Calculated properties

Within DFT-r2SCAN, LaSb$_3$O$_9$ (Cmcm, orthorhombic) is found to have a shear elastic modulus of 61.8 GPa, a Young modulus of 163 GPa, a Poisson's ratio σ of 0.32, a crystallographic density D$_x$ of 6.25 g cm⁻³, a bulk modulus of 150 GPa and a universal anisotropy index A^U of 2.8.
Within DFT-r2SCAN, Sr$_4$IrSn (C2/c, monoclinic) is found to have an average QTAIM charge of Sr of 1.16 e, an average QTAIM charge of Ir of -2.16 e and an average QTAIM charge of Sn of -2.47 e.
Bi$_6$SiTe$_{10}$ (R$\bar{3}$m, rhombohedral) was studied in r2SCAN+rVV10, where its Bi 6s orbital occupancy per atom equals 2.0, its centre of gravity of the occupied Bi 6s states with respect to the top of the valence band equals -10.93 eV, its Bi 6p orbital occupancy per atom equals 2.6, its Si 3p orbital occupancy per atom equals 2.2, its Te 5s orbital occupancy per atom equals 1.9 and its centre of gravity of the occupied Te 5s states with respect to the top of the valence band equals -10.89 eV.
K$_2$EuO$_3$ (C2/c, monoclinic) was studied in DFT-r2SCAN, where its energy above hull (E$_{hull}$) equals 49 meV/atom, its crystal binding energy relative to isolated atoms equals 4.12 eV per atom and its crystallographic density D$_x$ equals 4.47 g cm⁻³.
Within DFT-r2SCAN, BaMgIrSi (P4/nmm) is found to have a plasma frequency of 3.81 eV, a root-mean-square Fermi velocity of 6.55 ×10⁵ m/s, a λ × ρ$_0$ of 25.3 ×10⁻¹⁶ Ω m², a lowest free-carrier plasma energy of 1.46 eV, a max. plasma freq. of 4.55 eV and a best-axis ρλ of 18.3 ×10⁻¹⁶ Ω m².
Cs2LiCdSb2 (Ibam) was studied in r2SCAN+rVV10, where its maximum ρλ over the transport axes equals 391 ×10⁻¹⁶ Ω m² and its degree of transport spin polarisation equals -27 %.
Within DFT-r2SCAN, Ti$_5$NbN$_6$ (C2/m, monoclinic) is found to have an atomic volume of 9.7 Å³/atom.
BaAgGe (Imm2, orthorhombic) was studied in DFT-r2SCAN, where its average interband ε₂ between 800 and 2500 nm equals 12.
Within DFT-r2SCAN, Ti2MnGe2 (P4/mbm) is found to have an incompressibility of 122 GPa.
Within DFT-r2SCAN, Li2PbMgCl6 (R3) is found to have a band gap E$_g$ neglecting spin-orbit coupling (r2SCAN) of 4.59 eV.
CaNpVO$_6$ (C2/c, monoclinic) was studied in DFT-r2SCAN, where its magnitude of the Np spin magnetic moment with spin-orbit coupling equals 1.45 μB.
Ba$_2$Au$_3$Ga$_4$Ge (P$\bar{4}$m2, tetragonal) was studied in DFT-r2SCAN, where its average QTAIM charge of Ba equals 1.30 e, its average QTAIM charge of Au equals -1.07 e, its average QTAIM charge of Ga equals 0.26 e and its average QTAIM charge of Ge equals -0.44 e.
Zr$_6$RuIn$_2$ (P$\bar{6}$2m, hexagonal) was studied in DFT-r2SCAN, where its formation energy equals -0.36 eV per atom.
Within DFT-r2SCAN, CaY$_5$Pd$_6$ (Immm, orthorhombic) is found to have a small-sphere absorption in water over the 400–700 nm range of 34 μm²/μm³ and a small-sphere absorption in water over the 700–1350 nm range of 7.5 μm²/μm³.
Within DFT-r2SCAN, SrRu2Ga2C (P4/mmm) is found to have a Ru quadrupolar coupling magnitude of 52.5 MHz, a highest nuclear quadrupole resonance frequency of ruthenium of 14.6 MHz, a principal component of the electric field gradient at the gallium site of -2.55 ×10²¹ V/m², an asymmetry parameter η of the Ga EFG tensor of 0.00, a Ga quadrupolar coupling magnitude of 10.5 MHz and a highest nuclear quadrupole resonance frequency of gallium of 5.27 MHz.
Within r2SCAN+rVV10, CsOsHBr$_6$ (P$\bar{1}$, triclinic) is found to have an electron density-of-states effective mass of 6.6 m₀, an electron effective density of states (Nc) at 300 K of 4.3e+20 cm^-3, a CB1–CB2 separation within the CBM spin channel of 0.12 eV, a hole eff. mass of 7.2 m₀, a m$_{dh}$* of 8.3 m₀ and an effective density of states in the valence band at 300 K of 6e+20 cm^-3.
Within r2SCAN+rVV10, Sr$_5$Ge$_2$Bi$_2$ (Cmce, orthorhombic) is found to have a magnitude of the Ge spin magnetic moment with spin-orbit coupling of 0.14 μB.
Within DFT-r2SCAN, Cs3Ag2LaF9 (P-3m1) is found to have a minimum Ag–F interatomic distance of 2.27 Å, a minimum La–F interatomic distance of 2.31 Å and a minimum Cs–F interatomic distance of 3.06 Å.
Within r2SCAN+rVV10, Hg$_2$CdS$_3$ (Cmc2$_1$, orthorhombic) is found to have a C11 of 81.5 GPa, a C12 of 55.1 GPa, a C13 of 47.6 GPa, a C22 of 81.5 GPa, a C23 of 47.9 GPa and a C33 of 93.4 GPa.
Zr$_6$Ir$_5$Pd (P2/m, monoclinic) was studied in DFT-r2SCAN, where its principal component of the electric field gradient at the palladium site equals -6.98 ×10²¹ V/m², its asymmetry parameter η of the Pd EFG tensor equals 0.05, its Pd quadrupolar coupling magnitude equals 111 MHz and its highest nuclear quadrupole resonance frequency of palladium equals 33.4 MHz.
CsNa2TaO4 (I-42m) was studied in DFT-r2SCAN, where its electron density-of-states effective mass equals 0.55 m₀, its electron effective density of states (Nc) at 300 K equals 1e+19 cm^-3, its energy of the next conduction band above the lowest one equals 2.18 eV, its hole eff. mass equals 2.8 m₀, its m$_{dh}$* equals 9.9 m₀ and its effective density of states in the valence band at 300 K equals 7.8e+20 cm^-3.
Within r2SCAN shifted to the HSE06 gap, LiBaGaN$_2$ (C2/m, monoclinic) is found to have a calculated absorption threshold measured from the band-gap energy of 0.13 eV, a photon energy hν at the 10 per micron onset of direct absorption of 3.42 eV, an optical absorption coefficient for vertical transitions at a wavelength of 589 nm of 2.1 per μm and an ideal solar cell efficiency η (thickness L = 0.5 μm, direct absorption) of 22.4 %.
Pd$_8$Ge$_2$S (C2/m, monoclinic) was studied in DFT-r2SCAN, where its DOS at E$_F$ equals 0.35 per eV per atom.
Within DFT-r2SCAN, Hf$_2$CuGe (P2$_1$/m, monoclinic) is found to have a reflectance (λ = 450 nm) of 35 %, a reflectance (λ = 550 nm) of 45 %, a reflectance (λ = 633 nm) of 46 % and a reflectance (λ = 650 nm) of 47 %.
Sc$_3$AuZn$_2$ (P$\bar{3}$m1, trigonal) was studied in DFT-r2SCAN, where its DOS at E$_F$ equals 0.63 per eV per atom.
Within r2SCAN+U, Pb2PtPuO6 (C2/m) is found to have a total magnetic moment per atom of 0.00 Bohr magnetons per atom.
BiInSe3 (Pnma) was studied in r2SCAN+SOC, where its valence-band spin splitting equals 0.00 meV, its valence-band spin-splitting coefficient α equals 0.00 eV Å, its conduction-band spin splitting Δ$_c$ equals 0.00 meV and its k-linear conduction-band spin-splitting coefficient equals 0.00 eV Å.
Y$_6$Rh$_2$Al (Immm, orthorhombic) was studied in DFT-r2SCAN, where its first-neighbor distance r(Rh–Rh) equals 2.67 Å, its minimum Y–Rh interatomic distance equals 2.72 Å and its minimum Y–Al interatomic distance equals 3.08 Å.
Within r2SCAN+U, NiP4O11 (P21/c) is found to have a total magnetic moment per atom of 0.12 Bohr magnetons per atom.
Y$_2$Co$_3$AlGe$_4$ (P$\bar{4}$m2, tetragonal) was studied in DFT-r2SCAN, where its mean Y Bader volume equals 15.0 Å^3, its mean Co Bader volume equals 14.9 Å^3, its mean Al Bader volume equals 8.5 Å^3 and its mean Ge Bader volume equals 20.0 Å^3.
Within DFT-r2SCAN, MgFeIr$_2$ (Fm$\bar{3}$m, cubic) is found to have a C11 of 314 GPa, a C12 of 159 GPa and a C44 of 136 GPa.
Within DFT-r2SCAN, TiSb$_2$ (C2/m, monoclinic) is found to have an average QTAIM charge of Ti of 1.25 e and an average QTAIM charge of Sb of -0.63 e.